First-principles data

formula  system  method  remark  result
β-Si3N4(0001) with 6.0 NH2/nm² and 6.0 NH/nm²  band of the N-H stretch of weakly hydrogen-bonded NH bonded to two Si (2 modes per cell) at the reacting site before the step N-H* + SiH2I2 → N-SiH2I* + HI, 1.5 nm² supercell  PBEsol  -  mean internuclear distance r of the bonds taking part in the stretch 1.040 angstrom
H-passivated Si(110) surface with one H bonded to each top-layer Si  band of the antisymmetric C-H stretch of CH3 bonded to Si (6 modes per cell) at the reacting site after the step Si-H* + SiMe3(NMe2) → Si-SiMe3* + HNMe2, 1.3 nm² supercell  rev-vdW-DF2  the product may have lower forms  mean internuclear distance r of the bonds taking part in the stretch 1.102 angstrom
a-Ta2O5 surface at a coverage of 4.7 OH/nm²  band of the O-H stretch of OH bonded to Ta (3 modes per cell), 1.3 nm² supercell  PBEsol  one small patch, and a learned potential made the glass  mean internuclear distance r of the bonds taking part in the stretch 0.971 angstrom
low-cristobalite SiO2(101) (single-silanol coverage: 4.9 nm⁻²)  band of the symmetric C-H stretch of CH3 bonded to C (2 modes per cell) at the reacting site after the step O-H* + Hf(MeCp)2Me(OMe) → O-Hf(MeCp)2(OMe)* + CH4, 1.6 nm² supercell  PBEsol  the product may have lower forms  mean internuclear distance r of the bonds taking part in the stretch 1.104 angstrom
a-Al2O3 surface at a coverage of 7.2 OH/nm²  band of the antisymmetric Si-C stretch of CH3 bonded to Si (mixed with the rock of CH3 bonded to Si; 2 modes per cell) at the reacting site after the step O-H* + SiMe3(NMe2) → O-SiMe3* + HNMe2, 1.1 nm² supercell  r²SCAN+rVV10  one small patch, and a learned potential made the glass; the product may have lower forms  mean internuclear distance r of the bonds taking part in the stretch 1.872 angstrom; Cartesian spring constant between the bonded atoms along the internuclear axis 14.5 eV/Å²; contrib. of named motion to band 53 %
hydroxylated wurtzite ZnO(10-10), with 3.0 terminal OH, 3.0 bridging OH and 3.0 H2O per nm²  band of the O-H stretch of OH bonded to Zn (4 modes per cell), 1.3 nm² cell  rev-vdW-DF2  -  mean internuclear distance r of the bonds taking part in the stretch 0.972 angstrom
Si0.5Ge0.5(100), with OH on each dimer's Si and H on its Ge, on alternate sides of the row  band of the Ge-H stretch of GeH bonded to Ge and two Si (mixed with the Ge-H stretch of GeH bonded to two Ge and Si; 2 modes per cell), 1.2 nm² supercell  PBEsol  one random arrangement of the alloy  mean internuclear distance r of the bonds taking part in the stretch 1.552 angstrom
AlN(10-10) surface with each top-layer Al capped by one NH2 and each top-layer N by one H  band of the symmetric N-H stretch of weakly hydrogen-bonded NH2 bonded to Al (one mode per cell) at the reacting site after the step N-H* + Hf(NMe2)4 → N-Hf(NMe2)3* + HNMe2, 0.9 nm² supercell  r²SCAN+rVV10  the product may have lower forms  mean internuclear distance r of the bonds taking part in the stretch 1.013 angstrom; H-bond contact distance between H and N 2.47 angstrom
otherwise hydrogen-covered germanium (110) face  band of the antisymmetric Si-H stretch of SiH3 bonded to Ge (one mode per cell) at the reacting site before the step SiH3* → SiH* + H2(g) (at two bonded surface atoms (Ge-SiH3 and Ge-H)), 1.4 nm² supercell  r²SCAN+rVV10  -  mean internuclear distance r of the bonds taking part in the stretch 1.486 angstrom; Cartesian spring constant between the bonded atoms along the internuclear axis 16.6 eV/Å²
uncovered (0001) face of ruthenium  band of the symmetric C-H stretch of CH3 bonded to O (one mode per cell) at the reacting site before the step OMe* + H* → MeOH (earlier: MeOH dissociates at a bond to H), 1.0 nm² supercell  r²SCAN+rVV10  -  mean internuclear distance r of the bonds taking part in the stretch 1.093 angstrom; Cartesian spring constant between the bonded atoms along the internuclear axis 29.9 eV/Å²
hydroxylated (-111)-oriented monoclinic HfO2 surface with 2.3 × 10¹⁴ terminal and 2.3 × 10¹⁴ bridging OH per cm²  band of the O-H stretch of OH bonded to Hf (2 modes per cell) at the reacting site before the step Mo(CO)6 → Mo(CO)5* + CO, 1.3 nm² supercell  r²SCAN+rVV10  -  mean internuclear distance r of the bonds taking part in the stretch 0.961 angstrom; Cartesian spring constant between the bonded atoms along the internuclear axis 49.7 eV/Å²
GaAs(100)-(2×2), ending in As dimers with one H each  band of the As-H stretch of AsH bonded to As and two Ga (4 modes per cell), 1.3 nm² cell  r²SCAN+rVV10  -  mean internuclear distance r of the bonds taking part in the stretch 1.514 angstrom; Cartesian spring constant between the bonded atoms along the internuclear axis 17.0 eV/Å²